Simulation summary

r2SCAN+rVV10 predicts that CaSn2As2 (space group R-3m) has a Drude plasma frequency of 0.96 eV, an rms electron group velocity at EF of 3.78 ×10⁵ m/s, an electrical resistivity times electron MFP of 215 ×10⁻¹⁶ Ω m², a smallest principal plasma frequency of 0.80 eV, a highest plasma frequency ωp in any direction of 1.03 eV and a resistivity × MFP along the best axis of 194 ×10⁻¹⁶ Ω m².